Relaxed structures from a DFT study of these cases:
- N on O's site with added H near the interface of amorphous Al2O3 on β-Ga2O3(-201)
- N on O's site near the interface of amorphous Al2O3 on β-Ga2O3(-201)

They can include metastable forms and reference structures, such as a clean host or a free molecule. Learned potentials proposed many of the starting structures, and made any amorphous part.

A periodic cell (Al48Ga60HNO161, charge +1, net moment 1 μB), relaxed in HSE06:
271
Lattice="10.5862 0 0 0.3246 10.5813 0 0 0 25.3893" pbc="T T T"
Al 0.459 9.961 0.01
Ga 5.958 8.708 0.092
Ga 3.653 6.677 0.179
Ga 9.866 2.276 0.348
Ga 7.827 0.144 0.42
Ga 1.666 4.262 0.415
O 3.356 4.875 0.815
O 5.437 6.963 0.755
O 0.974 2.699 1.081
O 6.216 4.009 1.12
O 0.356 5.535 1.085
O 7.58 9.075 1.073
O 4.754 9.977 1.092
O 9.589 0.477 1.178
O 3.874 1.934 1.232
O 8.338 6.178 1.185
O 6.653 1.447 1.266
O 2.605 7.706 1.266
O 10.501 8.493 1.297
O 1.839 10.452 1.31
O 8.824 3.414 1.443
Ga 6.424 5.803 1.841
Ga 4.303 3.773 2.084
Ga 8.775 8.07 2.122
Ga 3.199 9.303 2.122
Ga 2.069 1.631 2.227
Ga 1.058 7.196 2.237
Ga 5.061 0.84 2.396
Ga 7.28 2.912 2.482
Ga 9.396 4.953 2.497
Ga 10.855 10.146 2.625
O 4.955 5.339 3.059
O 2.762 3.229 3.165
O 7.041 7.435 3.246
O 3.326 0.411 3.295
O 5.513 2.564 3.327
O 9.854 6.742 3.268
O 7.671 4.691 3.382
O 2.079 6.037 3.419
O 4.251 8.199 3.368
O 1.481 8.843 3.384
O 9.256 9.47 3.423
O 0.632 1.105 3.476
O 6.457 10.307 3.489
O 8.337 1.783 3.602
O 10.534 3.944 3.59
Ga 3.798 6.496 3.938
H 7.262 6.847 3.976
Ga 7.802 0.119 4.148
Ga 1.669 4.371 4.09
Ga 5.832 8.702 4.072
Ga 10.02 2.279 4.167
Ga 3.218 0.552 5.161
Ga 5.404 2.655 5.198
Ga 9.818 6.872 5.162
Ga 1.452 8.952 5.223
Ga 7.619 4.721 5.263
O 4.935 0.959 5.704
O 7.112 3.049 5.744
O 9.319 5.199 5.732
O 0.906 7.288 5.724
O 3.124 9.442 5.715
O 3.705 6.603 5.841
O 4.268 3.857 5.947
O 1.529 4.499 5.946
O 6.482 5.989 5.915
O 8.652 8.061 5.937
O 5.833 8.706 5.899
O 10.881 10.192 5.938
O 7.743 0.234 5.993
O 2.1 1.744 5.972
O 9.902 2.39 6.01
Ga 4.891 5.407 6.942
Ga 9.356 9.608 6.876
Ga 0.55 1.165 6.996
Ga 8.142 2.025 7.041
Ga 2.72 3.277 6.993
Ga 10.326 4.152 7.025
Ga 1.933 6.239 6.971
Ga 7.092 7.503 7.001
Ga 4.118 8.369 6.961
Ga 6.267 10.528 7.027
O 2.527 7.81 7.928
O 9.332 0.751 7.998
O 6.562 1.5 7.993
O 0.942 2.913 8.008
O 8.755 3.577 8.01
O 3.131 5.035 7.992
O 0.37 5.694 7.996
O 5.275 7.115 7.982
O 4.695 9.917 7.977
N 7.279 9.189 8.052
O 1.56 0.072 8.209
O 3.753 2.198 8.209
O 5.931 4.337 8.196
O 8.128 6.392 8.21
O 10.267 8.545 8.193
Ga 3.243 0.529 8.793
Ga 5.42 2.68 8.81
Ga 7.606 4.755 8.836
Ga 9.794 6.865 8.811
Ga 1.387 8.977 8.779
Ga 9.203 0.887 9.872
Ga 0.802 3.033 9.881
Ga 2.996 5.141 9.875
Ga 5.188 7.236 9.867
Ga 7.348 9.341 9.941
O 0.318 1.339 10.393
O 2.509 3.455 10.4
O 4.691 5.565 10.432
O 9.058 9.788 10.429
O 6.868 7.645 10.473
O 3.128 0.635 10.64
O 8.05 2.094 10.636
O 10.225 4.23 10.636
O 4.022 8.43 10.626
O 1.27 9.082 10.63
O 5.308 2.769 10.665
O 7.487 4.874 10.69
O 1.843 6.33 10.667
O 9.69 6.988 10.666
O 6.19 10.567 10.665
Ga 1.358 0.276 11.641
Ga 6.488 1.525 11.672
Ga 3.538 2.407 11.686
Ga 8.677 3.639 11.666
Ga 5.704 4.519 11.732
Ga 0.269 5.759 11.692
Ga 2.469 7.865 11.666
Ga 10.096 8.724 11.688
Ga 4.643 9.977 11.653
Ga 7.895 6.612 11.752
O 1.978 1.813 12.632
O 10.712 10.286 12.627
O 4.728 1.177 12.734
O 6.935 3.282 12.746
O 4.124 3.959 12.666
O 6.325 6.048 12.729
O 8.53 8.173 12.672
O 2.881 9.606 12.672
O 9.721 2.569 12.836
O 9.128 5.411 12.781
O 0.693 7.533 12.79
O 7.531 0.438 12.851
O 1.304 4.673 12.855
O 5.687 8.902 12.852
O 3.47 6.838 12.953
Ga 9.225 0.894 13.363
Ga 0.822 3.001 13.404
Ga 7.369 9.347 13.431
Ga 2.967 5.149 13.469
Ga 5.164 7.263 13.48
Al 2.795 9.727 14.445
Al 4.669 1.204 14.538
Al 6.89 3.37 14.547
Al 9.145 5.486 14.609
Al 0.563 7.639 14.609
O 4.45 10.146 14.949
O 6.3 1.75 15.008
O 1.297 0.239 15.15
O 8.549 3.866 15.079
O 0.194 5.971 15.12
O 9.088 0.976 15.195
O 0.738 2.903 15.226
O 5.668 4.517 15.218
O 2.164 8.233 15.163
O 2.879 5.037 15.272
O 8.018 6.668 15.322
O 5.343 7.365 15.321
O 7.269 9.484 15.268
O 3.526 2.302 15.371
O 9.987 8.752 15.406
Al 6.439 6.058 15.919
Al 1.855 1.705 16.014
Al 7.31 0.667 16.121
Al 4.061 3.892 16.113
Al 9.645 2.724 16.218
Al 5.567 9.046 16.174
Al 10.498 10.35 16.181
Al 8.457 8.292 16.432
Al 1.365 5.156 16.455
Al 2.339 8.31 16.966
O 5.643 0.12 17.066
O 0.109 1.367 17.128
O 7.973 2.252 17.073
O 10.485 4.169 17.186
O 8.72 10.203 17.245
O 6.751 8.077 17.345
O 3.949 9.041 17.264
O 2.656 4.184 17.44
O 6.926 5.243 17.394
O 1.502 6.786 17.351
O 1.037 9.451 17.459
O 2.603 1.026 17.55
O 5.092 3.519 17.678
O 9.304 7.191 17.709
Al 4.091 0.133 17.912
Al 6.972 3.403 18.086
Al 1.079 0.42 18.283
Al 8.199 5.945 18.359
Al 3.812 4.12 18.734
Al 0.32 7.419 18.685
Al 7.78 0.538 18.817
Al 10.206 4.106 18.913
O 8.457 4.258 18.981
Al 6.623 8.269 19.112
O 6.617 1.916 19.17
O 10.689 5.746 19.556
O 2.099 7.906 19.634
O 4.358 0.441 19.664
O 4.165 5.563 19.678
O 7.468 6.801 19.721
O 4.921 8.337 19.723
O 7.535 9.632 19.712
O 9.117 0.682 19.909
O 0.44 2.874 19.865
O 10.298 8.584 19.922
O 1.145 0.178 19.956
O 3.475 2.94 20.006
Al 3.601 7.178 20.121
Al 5.203 2.063 20.271
Al 1.922 3.065 20.811
Al 1.223 9.108 20.833
Al 4.402 9.713 20.789
Al 10.509 1.276 20.897
Al 9.051 9.601 20.853
O 5.793 3.717 20.978
Al 5.017 5.298 21.344
Al 0.311 5.816 21.299
Al 7.975 6.487 21.387
O 1.65 4.655 21.663
O 9.227 5.233 21.845
O 4.079 6.863 21.811
O 2.9 9.427 21.76
O 8.637 8.023 21.909
O 10.588 10.239 21.927
O 5.397 1.471 21.972
O 1.554 1.826 21.952
O 0.886 7.309 22.009
O 6.399 6.24 22.08
O 5.513 9.326 22.099
O 9.479 2.207 22.252
O 8.135 10.516 22.35
Al 6.147 0.068 22.745
Al 5.588 3.133 22.75
O 4.277 4.414 22.778
Al 5.472 7.644 22.811
Al 8.873 3.736 22.898
Al 9.257 0.643 23.207
Al 2.63 4.762 23.155
O 7.175 3.686 23.488
Al 3.087 9.409 23.539
Al 8.609 8.321 23.64
Al 1.721 1.724 23.668
Al 0.949 7.373 23.732
O 6.907 7.98 23.985
O 3.035 0.53 24.099
O 2.034 3.415 24.143
O 2.163 6.125 24.222
O 4.251 8.157 24.189
O 9.834 7.057 24.252
O 1.513 8.952 24.261
O 0.227 1.033 24.364
O 5.253 2.408 24.4
O 9.71 4.158 24.43
O 9.395 9.734 24.425
O 6.197 10.503 24.511
O 8.255 1.679 24.698
Al 4.468 0.971 25.134
Al 6.808 2.849 25.118
Al 9.544 5.675 25.301

A periodic cell (Al48Ga60HNO161), relaxed in HSE06:
271
Lattice="10.5862 0 0 0.3246 10.5813 0 0 0 25.3893" pbc="T T T"
Al 0.435 9.947 0.032
Ga 5.931 8.695 0.097
Ga 3.639 6.662 0.218
Ga 7.794 0.161 0.406
Ga 9.849 2.25 0.356
Ga 1.66 4.231 0.444
O 3.341 4.862 0.829
O 5.411 6.952 0.764
O 7.567 9.095 1.009
O 0.957 2.668 1.088
O 0.376 5.516 1.055
O 4.73 9.966 1.09
O 9.556 0.466 1.188
O 3.858 1.92 1.237
O 6.18 4.04 1.16
O 8.378 6.161 1.152
O 6.628 1.46 1.253
O 2.569 7.702 1.282
O 10.441 8.505 1.336
O 1.811 10.425 1.332
O 8.783 3.412 1.383
Ga 6.415 5.903 2.011
Ga 4.31 3.772 2.09
Ga 8.643 8.019 2.13
Ga 3.189 9.287 2.147
Ga 2.038 1.596 2.247
Ga 1.017 7.191 2.251
Ga 5.027 0.818 2.405
Ga 7.237 2.941 2.47
Ga 9.369 4.942 2.45
Ga 10.79 10.1 2.647
O 4.911 5.325 3.12
O 7.082 7.385 3.116
O 2.741 3.205 3.156
O 9.903 6.69 3.239
O 3.287 0.391 3.301
O 5.488 2.537 3.34
O 7.66 4.67 3.357
O 2.055 6.023 3.431
O 4.241 8.186 3.387
O 1.41 8.826 3.437
O 0.579 1.073 3.488
O 9.153 9.455 3.481
O 6.412 10.274 3.478
O 8.32 1.821 3.559
O 10.515 3.936 3.563
Ga 3.758 6.501 3.97
Ga 5.934 8.55 3.981
Ga 7.72 0.204 4.124
Ga 1.657 4.347 4.079
Ga 9.995 2.283 4.167
H 8.727 8.584 4.883
Ga 9.924 6.708 5.098
Ga 3.22 0.506 5.173
Ga 5.392 2.634 5.212
Ga 7.559 4.796 5.214
Ga 1.36 8.958 5.283
O 4.924 0.939 5.722
O 7.086 3.105 5.735
O 9.288 5.149 5.74
O 8.749 8.039 5.704
O 3.059 9.42 5.735
O 0.928 7.242 5.751
O 5.829 8.666 5.84
O 7.725 0.327 5.95
O 1.511 4.468 5.94
O 3.687 6.584 5.87
O 2.083 1.697 5.982
O 9.893 2.383 6.009
O 4.246 3.831 5.961
O 6.449 5.989 5.995
O 10.778 10.148 6.04
Ga 4.104 8.356 6.931
Ga 0.521 1.126 7.003
Ga 8.11 2.041 7.007
Ga 2.699 3.239 6.986
Ga 10.311 4.114 7.029
Ga 4.874 5.379 6.954
Ga 1.941 6.214 6.997
Ga 6.303 10.467 7.025
Ga 6.988 7.535 7.063
Ga 9.221 9.66 7.132
N 7.503 9.202 7.911
O 9.34 0.814 8.039
O 6.555 1.486 7.994
O 0.94 2.89 8.014
O 8.742 3.566 8.019
O 3.124 5.009 8.005
O 0.37 5.647 8.007
O 5.254 7.114 8.001
O 2.552 7.776 7.959
O 4.694 9.896 7.955
O 1.553 0.057 8.236
O 3.738 2.189 8.223
O 5.91 4.331 8.226
O 8.143 6.397 8.169
O 10.328 8.482 8.204
Ga 3.25 0.505 8.773
Ga 5.415 2.659 8.803
Ga 7.598 4.765 8.808
Ga 9.805 6.836 8.812
Ga 1.414 8.949 8.791
Ga 7.378 9.336 9.783
Ga 9.215 0.9 9.9
Ga 0.81 3.029 9.878
Ga 3 5.138 9.88
Ga 5.189 7.241 9.874
O 0.33 1.346 10.427
O 2.511 3.456 10.417
O 4.689 5.572 10.449
O 6.881 7.665 10.433
O 9.06 9.795 10.43
O 3.146 0.625 10.634
O 10.236 4.225 10.645
O 4.021 8.425 10.637
O 1.278 9.079 10.646
O 6.224 10.538 10.623
O 8.058 2.103 10.656
O 5.315 2.759 10.665
O 7.493 4.885 10.674
O 1.846 6.327 10.678
O 9.687 6.977 10.671
Ga 1.374 0.267 11.645
Ga 6.499 1.5 11.64
Ga 4.672 9.97 11.621
Ga 3.553 2.397 11.676
Ga 8.679 3.652 11.67
Ga 5.717 4.516 11.724
Ga 0.272 5.756 11.697
Ga 7.9 6.627 11.72
Ga 2.468 7.865 11.678
Ga 10.094 8.732 11.675
O 2 1.803 12.646
O 10.718 10.284 12.637
O 4.749 1.163 12.721
O 6.944 3.298 12.746
O 4.138 3.95 12.671
O 6.333 6.06 12.712
O 8.541 8.165 12.676
O 2.888 9.603 12.678
O 9.727 2.576 12.847
O 9.13 5.409 12.781
O 0.694 7.531 12.793
O 5.691 8.905 12.849
O 7.533 0.444 12.855
O 1.31 4.671 12.865
O 3.474 6.836 12.962
Ga 9.231 0.897 13.358
Ga 0.835 2.993 13.399
Ga 7.378 9.347 13.413
Ga 2.978 5.141 13.464
Ga 5.172 7.265 13.471
Al 2.801 9.728 14.444
Al 4.679 1.205 14.523
Al 6.895 3.375 14.54
Al 9.149 5.487 14.604
Al 0.566 7.641 14.605
O 4.457 10.15 14.949
O 6.304 1.756 15.008
O 8.551 3.869 15.086
O 0.196 5.973 15.122
O 1.304 0.238 15.154
O 9.093 0.98 15.195
O 0.747 2.902 15.226
O 5.674 4.521 15.218
O 2.167 8.235 15.164
O 2.886 5.037 15.272
O 8.024 6.668 15.324
O 5.35 7.368 15.316
O 7.273 9.487 15.258
O 3.536 2.301 15.368
O 9.993 8.753 15.407
Al 6.443 6.063 15.919
Al 1.864 1.706 16.012
Al 7.316 0.667 16.113
Al 4.067 3.892 16.11
Al 9.651 2.724 16.217
Al 5.573 9.05 16.165
Al 10.504 10.352 16.18
Al 8.462 8.295 16.429
Al 1.37 5.157 16.452
Al 2.341 8.313 16.966
O 5.65 0.121 17.066
O 0.113 1.369 17.129
O 7.978 2.248 17.079
O 10.491 4.17 17.187
O 8.725 10.201 17.239
O 6.755 8.08 17.341
O 3.952 9.044 17.258
O 2.659 4.182 17.438
O 6.925 5.249 17.397
O 1.507 6.787 17.352
O 2.608 1.027 17.55
O 1.041 9.454 17.46
O 5.094 3.521 17.678
O 9.309 7.194 17.71
Al 4.096 0.134 17.912
Al 6.974 3.406 18.087
Al 1.081 0.424 18.286
Al 8.2 5.952 18.36
Al 3.811 4.12 18.734
Al 0.325 7.425 18.689
Al 7.785 0.547 18.811
Al 10.212 4.112 18.915
O 8.462 4.264 18.976
Al 6.623 8.278 19.109
O 6.617 1.922 19.173
O 10.697 5.751 19.558
O 2.1 7.915 19.629
O 4.359 0.446 19.663
O 4.162 5.567 19.673
O 7.47 6.81 19.72
O 4.918 8.346 19.712
O 7.539 9.639 19.702
O 9.124 0.69 19.898
O 0.446 2.882 19.867
O 10.298 8.589 19.922
O 1.15 0.184 19.958
O 3.472 2.945 20.009
Al 3.603 7.183 20.117
Al 5.205 2.071 20.278
Al 1.921 3.073 20.823
Al 1.221 9.113 20.841
Al 4.399 9.717 20.79
Al 10.508 1.281 20.901
Al 9.048 9.61 20.857
O 5.793 3.724 20.979
Al 5.013 5.304 21.346
Al 0.309 5.823 21.305
Al 7.971 6.499 21.391
O 1.647 4.662 21.675
O 9.221 5.241 21.833
O 4.079 6.872 21.802
O 2.9 9.435 21.766
O 8.634 8.034 21.915
O 10.586 10.246 21.921
O 5.391 1.481 21.976
O 1.548 1.833 21.961
O 0.891 7.321 22.003
O 6.393 6.247 22.074
O 5.525 9.329 22.081
O 9.474 2.211 22.243
O 8.13 10.535 22.332
Al 6.144 0.073 22.744
Al 5.589 3.141 22.762
O 4.27 4.417 22.771
Al 5.467 7.655 22.815
Al 8.87 3.74 22.896
Al 9.248 0.647 23.212
Al 2.628 4.765 23.172
O 7.174 3.701 23.495
Al 3.084 9.423 23.554
Al 1.709 1.728 23.681
Al 0.963 7.381 23.731
Al 8.607 8.314 23.656
O 6.899 7.981 23.978
O 3.028 0.544 24.102
O 2.033 3.416 24.155
O 2.187 6.147 24.213
O 9.849 7.062 24.238
O 4.253 8.179 24.182
O 1.508 8.961 24.269
O 0.215 1.033 24.371
O 5.25 2.43 24.409
O 9.73 4.166 24.397
O 9.399 9.735 24.407
O 6.174 10.513 24.498
O 8.243 1.677 24.681
Al 4.466 0.985 25.14
Al 6.8 2.885 25.147
Al 9.566 5.671 25.281

A periodic cell (Al48Ga60HNO161, charge +2), relaxed in HSE06:
271
Lattice="10.5862 0 0 0.3246 10.5813 0 0 0 25.3893" pbc="T T T"
Al 0.431 9.945 0.027
Ga 5.931 8.688 0.101
Ga 3.642 6.664 0.205
Ga 9.849 2.247 0.347
Ga 7.792 0.149 0.406
Ga 1.661 4.23 0.432
O 3.341 4.862 0.821
O 5.41 6.951 0.776
O 7.563 9.086 1.026
O 0.956 2.668 1.083
O 6.193 4.031 1.149
O 0.372 5.507 1.065
O 4.73 9.955 1.095
O 9.552 0.457 1.191
O 3.856 1.916 1.225
O 8.375 6.146 1.164
O 6.63 1.444 1.263
O 2.575 7.689 1.291
O 10.437 8.492 1.346
O 1.802 10.416 1.323
O 8.802 3.385 1.416
Ga 6.421 5.889 1.998
Ga 4.311 3.768 2.067
Ga 8.648 8 2.128
Ga 3.186 9.28 2.135
Ga 2.034 1.592 2.221
Ga 1.019 7.173 2.245
Ga 5.029 0.812 2.383
Ga 7.245 2.921 2.461
Ga 9.38 4.923 2.457
Ga 10.791 10.088 2.641
O 4.918 5.312 3.117
O 7.091 7.371 3.135
O 2.75 3.191 3.159
O 9.905 6.675 3.249
O 3.275 0.384 3.273
O 5.487 2.543 3.313
O 7.666 4.644 3.364
O 2.054 6.017 3.448
O 4.24 8.19 3.415
O 1.42 8.819 3.435
O 0.583 1.058 3.491
O 9.16 9.43 3.509
O 6.399 10.282 3.498
O 8.302 1.8 3.613
O 10.515 3.926 3.592
Ga 3.765 6.489 3.957
Ga 5.941 8.55 3.953
Ga 7.721 0.169 4.124
Ga 1.665 4.332 4.078
Ga 9.998 2.265 4.169
H 8.688 8.546 4.917
Ga 3.149 0.533 5.117
Ga 9.937 6.688 5.096
Ga 5.364 2.692 5.157
Ga 7.57 4.757 5.207
Ga 1.383 8.949 5.27
O 4.854 1 5.652
O 8.741 8.012 5.745
O 3.073 9.441 5.748
O 7.064 3.074 5.756
O 9.279 5.147 5.764
O 0.921 7.253 5.773
O 4.225 3.858 5.945
O 1.505 4.475 5.947
O 3.702 6.61 5.871
O 5.9 8.725 5.864
O 7.655 0.202 6.001
O 2.056 1.722 5.969
O 9.863 2.363 6.021
O 6.44 5.961 5.965
O 10.8 10.156 6.028
Ga 4.097 8.343 6.93
Ga 6.183 10.557 6.856
Ga 0.533 1.14 7.014
Ga 8.113 2.049 7.035
Ga 2.697 3.247 6.987
Ga 10.317 4.111 7.029
Ga 4.864 5.374 6.957
Ga 1.942 6.211 6.997
Ga 6.991 7.482 6.978
Ga 9.307 9.652 7.111
O 4.762 9.897 7.943
O 9.331 0.802 8.037
O 6.542 1.415 7.979
O 0.938 2.887 8.015
O 8.734 3.581 8.029
O 3.132 5.013 8.003
O 0.376 5.641 8.014
O 5.281 7.124 7.979
O 2.565 7.775 7.969
N 7.624 9.085 8.002
O 1.588 0.047 8.22
O 3.762 2.174 8.193
O 5.926 4.309 8.206
O 8.149 6.439 8.163
O 10.345 8.479 8.213
Ga 3.276 0.503 8.781
Ga 5.426 2.645 8.809
Ga 7.593 4.786 8.817
Ga 9.833 6.827 8.832
Ga 1.439 8.952 8.811
Ga 9.22 0.921 9.911
Ga 0.816 3.042 9.886
Ga 3.004 5.151 9.885
Ga 5.184 7.261 9.861
Ga 7.362 9.383 9.903
O 0.341 1.35 10.408
O 2.524 3.461 10.397
O 4.703 5.586 10.422
O 6.886 7.68 10.414
O 9.073 9.806 10.423
O 5.876 0.005 10.623
O 3.15 0.636 10.63
O 8.051 2.121 10.642
O 10.239 4.241 10.64
O 4.023 8.451 10.618
O 5.319 2.774 10.659
O 7.499 4.908 10.671
O 1.847 6.342 10.669
O 9.69 6.986 10.675
O 1.281 9.088 10.653
Ga 4.656 9.992 11.648
Ga 1.375 0.282 11.65
Ga 6.498 1.544 11.673
Ga 3.552 2.417 11.679
Ga 8.687 3.665 11.672
Ga 5.716 4.539 11.721
Ga 0.281 5.765 11.707
Ga 7.913 6.632 11.733
Ga 2.477 7.873 11.68
Ga 10.109 8.736 11.693
O 2 1.818 12.636
O 10.719 10.297 12.631
O 4.749 1.181 12.722
O 6.945 3.309 12.742
O 4.141 3.971 12.656
O 6.336 6.08 12.697
O 8.536 8.186 12.66
O 2.897 9.616 12.678
O 7.541 0.449 12.838
O 9.733 2.58 12.834
O 9.135 5.417 12.783
O 0.699 7.537 12.795
O 5.704 8.915 12.831
O 1.322 4.676 12.857
O 3.485 6.845 12.95
Ga 9.233 0.909 13.364
Ga 0.837 3.005 13.405
Ga 7.381 9.36 13.428
Ga 2.984 5.155 13.47
Ga 5.177 7.281 13.474
Al 4.684 1.213 14.53
Al 6.9 3.384 14.547
Al 2.811 9.735 14.451
Al 9.156 5.491 14.613
Al 0.575 7.641 14.614
O 4.47 10.155 14.947
O 6.313 1.759 14.999
O 8.559 3.87 15.083
O 0.205 5.973 15.122
O 1.311 0.242 15.158
O 9.096 0.979 15.196
O 0.75 2.907 15.228
O 5.679 4.529 15.22
O 2.177 8.238 15.161
O 2.895 5.043 15.272
O 8.03 6.676 15.323
O 5.357 7.378 15.312
O 7.28 9.495 15.263
O 3.542 2.308 15.367
O 10 8.757 15.407
Al 6.448 6.073 15.925
Al 1.872 1.715 16.014
Al 7.327 0.677 16.109
Al 4.074 3.896 16.113
Al 9.656 2.73 16.224
Al 5.582 9.054 16.171
Al 10.515 10.354 16.177
Al 8.47 8.294 16.431
Al 1.379 5.155 16.452
Al 2.354 8.312 16.961
O 5.668 0.128 17.079
O 0.116 1.367 17.131
O 7.978 2.251 17.077
O 10.497 4.172 17.191
O 8.729 10.201 17.244
O 1.521 6.785 17.35
O 6.757 8.078 17.341
O 3.96 9.05 17.256
O 2.67 4.176 17.432
O 6.935 5.251 17.396
O 2.616 1.032 17.55
O 1.046 9.449 17.468
O 5.107 3.512 17.691
O 9.318 7.2 17.712
Al 4.105 0.138 17.912
Al 6.984 3.413 18.09
Al 1.096 0.427 18.279
Al 8.208 5.954 18.364
Al 3.814 4.118 18.737
Al 0.339 7.421 18.676
Al 7.755 0.511 18.788
Al 10.212 4.114 18.917
O 8.463 4.262 18.98
Al 6.608 8.263 19.112
O 6.632 1.91 19.184
O 10.686 5.762 19.559
O 2.069 7.913 19.64
O 4.359 0.445 19.664
O 4.15 5.568 19.673
O 7.471 6.807 19.721
O 4.902 8.34 19.714
O 7.526 9.626 19.712
O 9.107 0.681 19.903
O 0.437 2.881 19.874
O 10.269 8.613 19.919
O 1.114 0.187 19.954
O 3.466 2.94 20.008
Al 3.582 7.181 20.121
Al 5.195 2.067 20.279
Al 1.919 3.078 20.823
Al 4.398 9.715 20.791
Al 10.52 1.291 20.923
Al 1.215 9.119 20.862
Al 9.005 9.598 20.899
O 5.786 3.72 20.968
Al 5.003 5.302 21.34
Al 0.301 5.82 21.306
Al 7.96 6.488 21.393
O 1.64 4.666 21.674
O 9.217 5.238 21.84
O 4.062 6.869 21.806
O 2.89 9.44 21.762
O 8.625 8.027 21.923
O 10.57 10.244 21.922
O 5.381 1.477 21.975
O 1.536 1.832 21.958
O 0.864 7.337 21.992
O 6.381 6.243 22.072
O 5.513 9.323 22.089
O 9.46 2.203 22.233
O 8.117 10.541 22.328
Al 6.129 0.072 22.749
Al 5.581 3.139 22.754
O 4.264 4.411 22.764
Al 5.456 7.646 22.817
Al 8.861 3.738 22.895
Al 9.235 0.644 23.219
Al 2.626 4.765 23.167
O 7.167 3.696 23.486
Al 3.078 9.415 23.553
Al 1.706 1.724 23.679
Al 0.952 7.378 23.726
Al 8.599 8.293 23.672
O 6.891 7.97 23.984
O 3.021 0.536 24.098
O 2.029 3.413 24.148
O 2.17 6.142 24.208
O 9.843 7.048 24.243
O 4.242 8.166 24.189
O 1.499 8.956 24.266
O 0.206 1.03 24.367
O 5.245 2.424 24.403
O 9.716 4.145 24.41
O 9.386 9.727 24.408
O 6.172 10.507 24.504
O 8.237 1.672 24.682
Al 4.458 0.982 25.126
Al 6.793 2.882 25.131
Al 9.561 5.658 25.287
